DFT results

Ge1 O6 Si2 (space group C2) | HSE06 | computed smallest valence-to-conduction band separation at the same k-point 6.98 eV
Ba7 O32 Sr8 V1 (space group P1) | r²SCAN0 | computed smallest valence-to-conduction band separation at the same k-point 3.13 eV | D_calc 4.97 g/cm3 | formation energy ΔE_cp relative to the most competing phases 130 meV atom⁻¹
ordered AgIn0.5Al0.5O2 (space group P-3m1) | HSE06 | computed smallest valence-to-conduction band separation at the same k-point 3.01 eV
Ge1 Pb1 S2 (space group Pmc21) | HSE06+D3 | computed smallest valence-to-conduction band separation at the same k-point 1.71 eV | D_calc 6.46 g/cm3 | formation energy ΔE_cp relative to the most competing phases 23 meV atom⁻¹
Ca2 O4 Sn1 (space group Pbam) | r²SCAN | computed smallest valence-to-conduction band separation at the same k-point 3.51 eV; vs lab value: band gap 5.05 eV
Li1 N2 Nb1 (space group Pnma) | HSE06 | computed smallest valence-to-conduction band separation at the same k-point 2.17 eV | computed energy gap including spin-orbit interaction 1.96 eV
matlockite-type BaClF (space group P4/nmm) | HSE06 | computed smallest valence-to-conduction band separation at the same k-point 6.83 eV
ordered Mg0.5Cd0.25Zn0.25S (space group I-42m) | HSE06 | computed smallest valence-to-conduction band separation at the same k-point 3.50 eV | computed energy gap including spin-orbit interaction 3.48 eV